DFT results

Calculations on 2Ha-tantalum(IV) selenide with LDA yield a DOS near EF (about ±0.4 eV) of 0.673 states/eV per atom.
With PBEsol, we obtain for a gold atom occupying a copper lattice site in Sr2CuF6 (#64) (substitution level 1/4) (remark: doubtful) a cell spin magnetic moment of 0.000 μB and a largest single-site spin moment (m_max) of 0.707 μB.
Calculations on a neutral vacant magnesium site (next to 1 Bi, 10 Mg and 1 Nb) in Mg14NbBi (#187) (48-atom host supercell, chemical potentials taken from the elemental phases) with vdW-DF2 (remark: doubtful: it includes the strain energy of another functional's geometry) yield an E_form of 0.55 eV.
With LDA, we obtain for a (0 0 1) slab of AuAl (#129) (thickness t = 15.8 Å) (remark: doubtful: it includes the strain energy of another functional's geometry) an E_surf of 1.15 J m⁻².
With optB86b-vdW, we obtain for a hafnium atom occupying an iron lattice site in iron monoaluminide (#221) (substitution level 1/16) a DOS near EF (about ±0.4 eV) of 1.097 states/eV per atom, a spin polarisation in the vicinity of the Fermi level of -47.68 % and a largest single-site spin moment (m_max) of 0.559 μB.
With PBEsol, we obtain for Hf2Zr4Pt3AuNi2Al6 (Cm) a formation energy of -0.86 eV/atom.
Calculations on a neutral platinum-on-selenium antisite (site 1 of 4) in TaPt3Se8 (#164) (supercell of 36 atoms) with r2SCAN+D3(BJ)-ATM yield a DOS near EF (about ±0.4 eV) of 0.208 states/eV per atom.
With HSE12s, we obtain for a (11-20) slab of ZnMoF6 (#148) (thickness t = 7.8 Å) (remark: doubtful: the result may owe much to the strain of another method's geometry) an electron affinity of 7.39 eV.
Calculations on the (10-10) surface of MgRuAs (P-62m) (11.6 Å film) with HSE12 yield a calculated band gap of 0.00 eV.
With PBEsol, we obtain for TaTi5 (#191) a formation energy of 0.03 eV/atom.
With HSE06, we obtain for a (0 0 1) slab of Ti5Se4 (#87) (thickness t = 5.1 Å) a DOS near EF (about ±0.2 eV) of 0.454 states/eV per atom.
With PBEsol, we obtain for a (0 1 0) slab of Ba3Ge4 (#71) (thickness t = 7.5 Å) a WF of 3.30 eV.